DFT results

[r2SCAN] C5Si4Ti in I-4: atomic volume = 10.9 Å³ per atom
[PBEsol] B2CSe in I-42d: lowest q = 0 optical phonon frequency ν_opt (minus sign if imaginary) = 239.6 1/cm
[HSE06] CuHfIr in Cmcm, -1.6% biaxial strain parallel to (010): atomic volume = 16.0 Å³ per atom
[PET-OMAD-S (machine-learned potential)] GaSbSSe3 in P1: lowest q = 0 optical phonon frequency ν_opt (minus sign if imaginary) = 32.37 1/cm
[AM05] Ca2Mn4N2AsP in Amm2 (remark: not the ground state): total magnetic moment per atom = 0.42 μ_B/atom
[LDA] ordered HgBr1.5I0.5 in Cm, at 1 GPa (remark: doubtful: it relaxed to a cell whose proportions differ from the given one's by over 8%): lowest q = 0 optical phonon frequency ν_opt (minus sign if imaginary) = 21.98 1/cm
[vdW-DF-cx] CaO4Ru in I4_1/a: maximum spin magnetic moment on a single atom = 0.929 μ_B
[PBEsol] HfScZr3 in Cm: computed bandgap energy = 0.00 eV